Simulation summary

| formula | symmetry | case | method | remark | result |
|---|---|---|---|---|---|
| sapphire (aluminum oxide) | - | hydrogen in an interstitial position adjacent to aluminum-site zirconium, charge -2, spin 1, about C3 symmetry, nucleus: Al with 6 O at 1.84 to 1.98 Å, 4.77 Å from the atom with the most spin, mean of 3 alike | PBEsol on HSE06 geometries | not a gapped ground state in this method; the isotropic part lacks core polarization | isotropic ²⁷Al hyperfine coupling a 10.1 MHz; axial ²⁷Al hyperfine coupling b (A∥ = a + 2b) 0.28 MHz |
| bixbyite indium(III) oxide | Ia-3 | indium-site gallium adjacent to oxygen-site carbon, charge +4, C1 symmetry, local vibrational mode: the highest of 3 found about its light atoms, an asymmetric O-C-O stretch | PBEsol at r2SCAN's lattice | its lab check passed, but had no case like this; the defect has a further local mode, which wasn't calculated | harmonic wavenumber 1471 cm-1 |